| Compound | Symmetry | System | Method | Remark | Result |
|---|---|---|---|---|---|
| VRbOCl4 | C2 | - | HSE06 hybrid DFT | - | ΔH_f -1.72 eV per atom |
| K2H2SSe | Pm | - | DFT (PBEsol) | - | m_e* 0.36 m₀ |
| Ni2BaSi2O7 | I4/mmm | - | r2SCAN+rVV10 | not the ground state | calculated band gap 1.52 eV |
| Sc5Ga3N8 | Pmmm | - | PET-OMAD-S (machine-learned potential) | - | G_VRH 140.0 GPa; VRH-averaged elastic modulus E 341.6 GPa; Poisson's ratio (Voigt–Reuss–Hill average) 0.220; polycrystalline P-wave velocity 8.540 km/s; transverse sound velocity v_t of the polycrystalline aggregate 5.117 km/s; Debye temperature from elastic wave velocities 767.4 K |
| DyY2Si6 | R-3m | - | PBEsol+SOC | - | calculated band gap 0.00 eV |
| CdLiKTe2 | I-4m2 | at the lattice parameters of KLiMgTe2 | DFT (PBEsol) | - | mean nearest-neighbor separation 3.019 angstrom; mean bond length between the Cd site and its 4 nearest neighbours 2.836 angstrom |
| InZnLuY | I4/mmm | - | HSE06 hybrid DFT | - | DOS within ~0.4 eV of E_F 0.476 states/eV per atom; G_VRH 38.93 GPa; VRH-averaged elastic modulus E 96.99 GPa; maximum phonon frequency at Γ (simulation cell) 173.6 cm⁻¹; E_mix (ref. Y2ZnIn and Lu2ZnIn, both P4/mmm) -1.437 meV per atom; Poisson's ratio (Voigt–Reuss–Hill average) 0.246 |
| Pt2P3N | P2_1 | -1.5% uniaxial deformation along [010] | MACE-MPA-0 (machine-learned potential) | - | wavenumber of the lowest-lying optical phonon at the Brillouin zone centre (negative if imaginary) 91.86 cm⁻¹ |
| Al6WMoTi4 | C2/m | +1.6% uniaxial deformation along [010] | r2SCAN+SOC | - | DOS within ~0.4 eV of E_F 0.572 states/eV per atom; E_strained − E_unstrained 1.699 meV per atom; longitudinal stress in uniaxial tension (+) or compression (−) 2.504 GPa |
| Zn3Ca2SSe4 | R3m | - | DFT (PBEsol) | - | harmonic average of the effective mass of holes over crystal directions 0.413 m₀ |
| PdCs2H6 | Fm-3m | - | r2SCAN meta-GGA | without LO-TO splitting | highest phonon wavenumber at q = 0 (without LO–TO splitting) 1961 cm⁻¹ |
| NiSn | P21/m | on the lattice of CuSn | PBEsol+DMFT | - | largest screened d-shell local moment in the paramagnetic phase 0.087 μ_B; highest instantaneous on-site magnetic moment of the d electrons 0.985 μ_B; quasiparticle mass enhancement factor m*/m_b 1.371 |
| TlY2CsSe4 | P-6m2 | - | MS-B86bl | - | atomic volume 31.7 Å³/atom |
| GaSiO3 | P-31m | +1.5% [0001]/[11-20] shear strain | DFT (PBEsol) | - | E_strained − E_unstrained 0.331 meV per atom; shear stress σ_s 0.615 GPa |
| IrNb5 | Cmmm | - | r2SCAN meta-GGA | - | lattice parameter a 4.567 angstrom; b-axis length 9.820 angstrom; c-axis lattice parameter 4.599 angstrom; ρ 10.57 g/cc; mean nearest-neighbor separation 2.796 angstrom |
| Al4Pt2RhRu | P4mm | - | optB86b-vdW | - | calculated band gap 0.00 eV |
| AlRh2Si2 | P-3m1 | - | DFT (PBEsol) | - | atomic volume 14.3 Å³/atom |
| NiRuHfSc | F-43m | - | r2SCAN meta-GGA | - | DOS within ~0.2 eV of E_F 0.654 states/eV per atom; Fermi-surface average of v_F 4.630 10⁵ m/s; Drude plasma energy ħω_p averaged over directions 5.204 eV; orientation-averaged ρλ product 9.509 10⁻¹⁶ Ω m² |
| NiPdScMg | F-43m | - | HISS | - | bulk modulus 106 GPa |
| Al2Ga3P2N3 | R3m | - | r2SCAN meta-GGA | - | ΔH_f -0.52 eV per atom |
| ordered Si0.5Ge0.125Sn0.375 | Cmm2 | biaxial ε_∥ = +1.5%, (001) plane | PET-MAD-S 1.6 (machine-learned potential) | without LO-TO splitting | highest phonon wavenumber at q = 0 (without LO–TO splitting) 422 cm⁻¹ |
| Al2PAs | P3m1 | +1.2% biaxial strain in the (0001) plane | PET-OMAD-S (machine-learned potential) | - | E_strained − E_unstrained 3.121 meV per atom; average in-plane normal stress (+ tensile, − compressive) 1.901 GPa |
| In2SrP2 | R-3m | - | DFT (PBEsol) | doubtful: the gap is so narrow that the bands may be inverted | harmonic average of the effective mass of holes over crystal directions 0.070 m₀ |
| AgNi3Co2 | P4/mmm | - | DFT (PBEsol) | - | ΔH_f 0.12 eV per atom |
| Al3GaN3As | Cm | at 8 gigapascals | DFT (PBEsol) | - | atomic volume 12.6 Å³/atom |
| AgLuMg2 | F-43m | - | r2SCAN meta-GGA | without LO-TO splitting | highest phonon wavenumber at q = 0 (without LO–TO splitting) 257 cm⁻¹ |
| Hf6PtAl2 | P-62m | at 2 GPa | DFT (PBEsol) | - | DOS within ~0.2 eV of E_F 0.844 states/eV per atom |
| ordered Hf1.5Zr0.5Al | P-3m1 | - | r2SCAN meta-GGA | - | DOS within ~0.2 eV of E_F 0.826 states/eV per atom; Drude plasma energy ħω_p averaged over directions 3.892 eV; free-carrier plasma energy in the ab plane 3.561 eV; ħω_p,c 4.482 eV; orientation-averaged ρλ product 12.82 10⁻¹⁶ Ω m²; basal-plane resistivity scaling figure of merit (ρ_0λ) 14.66 10⁻¹⁶ Ω m² |
| GaAuPdCa | R3m | - | DFT-LDA | - | calculated band gap 0.00 eV |
| ZnHg5S2Te4 | P3m1 | - | MACE-MPA-0 (machine-learned potential) | - | ΔH_f -0.19 eV per atom |
| Fe2Pd4CuPt | Cmmm | at 16 GPa | EAM (force field) | without LO-TO splitting | highest phonon wavenumber at q = 0 (without LO–TO splitting) 282 cm⁻¹ |
| NbRhPtCu | I-4m2 | - | SevenNet-0 (machine-learned potential) | - | G_VRH 37.03 GPa; VRH-averaged elastic modulus E 104.6 GPa; C11 229.5 GPa; C12 181.2 GPa; C13 182.9 GPa; C33 255.9 GPa |